{"formula": "Σ3 (111)[1-10] symmetric tilt grain boundary of CsCl-structured NiAl with substitutional Mo on Al sites", "case": "boundary loaded with 7.04 solute atoms per nm²", "xc": "r2SCAN", "shortest Mo–Ni interatomic distance [angstrom]": 2.62, "shortest Mo–Al interatomic distance [angstrom]": 2.92, "molybdenum solute charge by Bader partitioning [e]": 0.56, "grain boundary expansion relative to the clean boundary, measured along the boundary normal [angstrom]": 0.10}